DFT results

When Be on the B site ($\mathrm{Be_{B}}$) in Ba$_{7}$ZrB$_{6}$O$_{18}$ [R-3] is calculated with r²SCAN with HSE06 band edges, the unpaired electron count at charge +1 is 0.00, the unpaired electron count at charge 0 is 1 and the unpaired electron count at charge -1 is 0.00.
When antisite P on the In sublattice ($\mathrm{P_{In}}$) in ordered In$_{0.5}$Al$_{0.5}$P [P-4m2] is calculated with HSE06, the zero-phonon line energy E$_{ZPL}$ for capture of an electron by the defect with charge +2 is 1.19 eV, the structural relaxation energy after a defect of charge +2 captures an electron is 0.27 eV, the average phonon energy ⟨ħω⟩ for electron trapping at a defect of charge +2 is 35 meV, the HR factor S, lower limit (e⁻ capture, charge state +2) is 7.6, the classical energy barrier to non-radiative electron capture by the defect in charge state +2 is 0.80 eV and the vertical emission energy for radiative electron capture by the +2 state is 0.92 eV.
We ran r2SCAN on the (11-1) surface of VO$_{2}$(M1) [P2$_{1}$/c] (O termination above V$_{2}$O$_{2}$) and found that its WF is 5.76 eV. When VO2 (P21/c) is measured, the work function is 4.81 eV.
We ran r²SCAN+U on a MnCaF$_{5}$(11-2) slab [C2/c] (F termination above F and F, from the bulk band edges) and found that its ionisation energy is 7.47 eV.
When a vanadium interstitial in ScVO$_{8}$Se$_{2}$ [P2$_{1}$/c] is calculated with HSE06, the (5+/4+) defect level above the top of the valence band is 0.12 eV, the (5+/4+) defect level below the bottom of the conduction band is 3.84 eV, the (4+/2+) defect level above the top of the valence band is 0.91 eV, the (4+/2+) defect level below the bottom of the conduction band is 3.05 eV, the (2+/-) defect level above the top of the valence band is 2.59 eV and the (2+/-) defect level below the bottom of the conduction band is 1.37 eV.
We ran r2SCAN on a long-period superstructure epsilon-SnCu$_{3}$(010) slab (Sn termination above Cu, 2 Cu, 2 Cu, Cu, Sn, Sn, Cu, 2 Cu, 2 Cu and Cu) and found that its azimuthally averaged tensile surface stress is 2.3 N/m.
We ran r²SCAN with HSE06 band edges on a missing B atom ($\mathrm{V_{B}}$) in NbCsB$_{2}$O$_{6}$ [Pmn2$_{1}$] and found that its unpaired electron count at charge +3 is 2, its unpaired electron count at charge +2 is 1, its unpaired electron count at charge +1 is 0.00, its unpaired electron count at charge -1 is 0.00 and its unpaired electron count at charge -3 is 0.00.
We ran r2SCAN on a HoHSe(11-22) slab [P-6m2] (HoHSe termination above HoHSe, from the bulk band edges) (remark: 4f levels left out) and found that its EA is 2.29 eV.
When the (101) surface of Pt5AlP [P4/mmm] (ending in Pt over Pt and AlP and, on the other side, ending in Pt over Pt and Pt) is calculated with r2SCAN, the mean surface excess energy per unit area is 1.88 J m⁻² and the mean tensile surface stress averaged over in-plane directions is 1.6 N/m.
When antisite Te on the Cd sublattice ($\mathrm{Te_{Cd}}$) in ordered CdTe$_{0.75}$S$_{0.25}$ [Pmm2] (on the 1a site, fractional coordinates 0, 0, 0) is calculated with HSE06, the (2+/+) defect level above the top of the valence band is 0.29 eV, the (2+/+) defect level below the bottom of the conduction band is 1.06 eV, the (+/0) defect level above the top of the valence band is 0.55 eV and the (+/0) defect level below the bottom of the conduction band is 0.80 eV.
We ran HSE06 on the H interstitial ($\mathrm{H_{i}}$) in 2H-WS$_{2}$ [P6$_{3}$/mmc] and found that its (+/0) defect level above the top of the valence band is 1.02 eV, its (+/0) defect level below the bottom of the conduction band is 0.49 eV, its (0/-) defect level above the top of the valence band is 1.18 eV and its (0/-) defect level below the bottom of the conduction band is 0.33 eV.
We ran r2SCAN on a neutral missing O atom ($\mathrm{V_{O}}$) in Sc$_{2}$O$_{5}$Se [P2$_{1}$/c] (Wyckoff position 4e at (0.45, 0.65, 0.1), O-rich limit) and found that its formation energy before geometry optimization is 3.30 eV and its change in total magnetization is 0.0 μB.